DFT results

- [Ta(C9H6NO)(OH)4]⁰(aq), distorted octahedral, singlet, ligand bound by 1 phenolic O and 1 ring N; ligand, in any protonation state: 8-hydroxyquinolinate: B3LYP-D4/C-PCM with no outer waters r(Ta–O_phenolic) 2.035 Å, d(Ta–N_ring) 2.339 Å, minimum tantalum–oxygen bond length to an OH ligand 1.934 Å, longest Ta–OH bond 1.973 Å